DFT results

r2SCAN+rVV10 gives TlScSe4 in P4/nbm a main component Vzz of the EFG tensor at Tl of -4.90 ×10²¹ V/m², an EFG asymmetry (Tl) of 0.00, a main component Vzz of the EFG tensor at Sc of 1.25 ×10²¹ V/m², an EFG asymmetry (Sc) of 0.00, a magnitude of e²qQ/h at the Sc site of 6.67 MHz and a highest NQR transition frequency for Sc of 1.43 MHz. r2SCAN gives Ba₃In₃Ga in C2/m a main component Vzz of the EFG tensor at Ga of 2.87 ×10²¹ V/m², an EFG asymmetry (Ga) of 0.72, a magnitude of e²qQ/h at the Ga site of 11.8 MHz and a highest NQR transition frequency for Ga of 6.41 MHz. r2SCAN gives SrCu4Ga2 in I4/mcm a main component Vzz of the EFG tensor at Sr of 11.4 ×10²¹ V/m², an EFG asymmetry (Sr) of 0.00, a magnitude of e²qQ/h at the Sr site of 83.8 MHz, a highest NQR transition frequency for Sr of 14.0 MHz, a main component Vzz of the EFG tensor at Cu of -2.59 ×10²¹ V/m² and an EFG asymmetry (Cu) of 0.26. r2SCAN predicts that W₂CrFe₃ in R3̄m has a main component Vzz of the EFG tensor at Fe of -3.31 ×10²¹ V/m² and an EFG asymmetry (Fe) of 0.05.